{"compound": "GaAl5P5Sb", "space_group": "P3m1", "method": "DFT (r2SCAN)", "calculated band gap [eV]": 0.19}
{"compound": "Sr2ZrPt3Sb4", "space_group": "P-4m2", "system": "+1.2% biaxial strain in the (001) plane", "method": "r²SCAN+rVV10", "calculated band gap [eV]": 0.00}
{"compound": "Mg4ZnCdS6", "space_group": "C2", "method": "TPSS", "calculated band gap [eV]": 1.65}
{"compound": "Sc3Ag3MnSe8", "space_group": "R-3m", "method": "PBEsol+DMFT", "calculated band gap [eV]": 0.00}
{"compound": "TaPt6Pb", "space_group": "Amm2", "system": "+0.5% biaxial strain in the (100) plane", "method": "hybrid DFT (HSE06)", "calculated band gap [eV]": 0.00}
{"compound": "Hf6AlGaP", "space_group": "P-6", "method": "rev-vdW-DF2", "calculated band gap [eV]": 0.00}
{"compound": "MgCdPb2O4", "space_group": "Pmm2", "system": "on the lattice of MgCdSn2O4", "method": "HSE06+D3", "calculated band gap [eV]": 1.73}
{"compound": "ordered PuAs0.75P0.25", "space_group": "Pm-3m", "method": "DFT (r2SCAN)", "calculated band gap [eV]": 0.00}
{"compound": "beta-quartz SiO2", "system": "+0.8% uniaxial strain along [0001]", "method": "DFT (LDA)", "calculated band gap [eV]": 5.42, "measured": "unstrained SiO2 (phase not stated): band gap 9.0 eV (300 K)"}
{"compound": "PbGeSO6", "space_group": "P312", "method": "AM05", "calculated band gap [eV]": 2.89}
{"compound": "MnP-type ZrTe", "system": "+3% shear strain between [010] and [001]", "method": "DFT (r2SCAN)", "calculated band gap [eV]": 0.00}
{"compound": "LiIrSi2O6", "space_group": "R3", "method": "GW (G0W0@HSE06)", "calculated band gap [eV]": 5.52}
{"compound": "Zr2WTi2C5", "space_group": "R3m", "system": "R3m order with 25% unlike pairs", "method": "hybrid DFT (HSE06)", "calculated band gap [eV]": 0.00}
{"compound": "Sr3Cd2O5", "space_group": "Immm", "method": "hybrid DFT (HSE06)", "calculated band gap [eV]": 0.98}
{"compound": "LuInCl2Br4", "space_group": "C2", "method": "B1WC", "calculated band gap [eV]": 3.97}
{"compound": "CuAgGeS3", "space_group": "Cm", "system": "-0.75% biaxial strain in the (001) plane", "method": "hybrid DFT (HSE06)", "calculated band gap [eV]": 0.70}
{"compound": "Mg2TiO4", "space_group": "Imma", "system": "at 4 GPa", "method": "HSE12", "calculated band gap [eV]": 5.71}
{"compound": "C6H8B2O4", "space_group": "P-1", "system": "+2.4% biaxial strain in the (010) plane, other dimensions held", "method": "N12-SX", "calculated band gap [eV]": 4.40}
{"compound": "TiRuAl2", "space_group": "F-43m", "system": "+2.25% biaxial strain in the (111) plane, other dimensions held", "method": "hybrid DFT (HSE06)", "calculated band gap [eV]": 0.63}
{"compound": "In2Se5", "space_group": "Cc", "system": "-2% uniaxial strain along [100]", "method": "r²SCAN+D3(BJ)", "calculated band gap [eV]": 1.47}
{"compound": "PdSn3P4", "space_group": "Fmm2", "method": "PBEsol+DMFT", "calculated band gap [eV]": 0.00}
{"compound": "ScGeSbSe4", "space_group": "R3m", "system": "+0.8% biaxial strain in the (0001) plane", "method": "r²SCAN+rVV10", "calculated band gap [eV]": 0.30}
{"compound": "Pd2AlSn", "space_group": "P2_1/c", "method": "hybrid DFT (HSE06)", "calculated band gap [eV]": 0.00}
{"compound": "CsYbBr3", "space_group": "Pm-3m", "method": "DD-PBE0", "remark": "4f levels left out", "calculated band gap [eV]": 6.85}
{"compound": "In3GaSe3S", "space_group": "R3m", "method": "HSE06+D3(BJ)", "calculated band gap [eV]": 1.29}
{"compound": "Zn2CdSe3", "space_group": "Cmc2_1", "method": "DFT (LDA)", "calculated band gap [eV]": 1.10}
{"compound": "CsRbSb2O5", "space_group": "P1", "method": "WC", "calculated band gap [eV]": 3.16}
{"compound": "LuIrSi3", "space_group": "I4mm", "method": "hybrid DFT (HSE06)", "calculated band gap [eV]": 0.00}
{"compound": "C2H10N2S5", "space_group": "P2_12_12", "method": "LAK", "calculated band gap [eV]": 1.36}
{"compound": "Sn2SeO5", "space_group": "P-42_1c", "system": "on the lattice of Sn2SO5", "method": "HISS", "calculated band gap [eV]": 4.46}
{"compound": "HfFe2B2", "space_group": "I4/mmm", "system": "+1.5% biaxial strain in the (001) plane", "method": "DFT (LDA)", "calculated band gap [eV]": 0.00}
{"compound": "FeSeO", "space_group": "P2_1/c", "system": "+2.4% biaxial strain in the (100) plane, other dimensions held", "method": "v2-sregTM", "calculated band gap [eV]": 0.91}